1. B₄C in Cm, Pd in an interstitial position (Pdᵢ): DFT-HSE06 nearest-neighbour Pd–B distance, charge state +2 1.96 angstrom, nearest-neighbour Pd–B distance, charge state +1 1.96 angstrom, nearest-neighbour Pd–B distance, charge state 0 2.00 angstrom, nearest-neighbour Pd–B distance, charge state -2 1.97 angstrom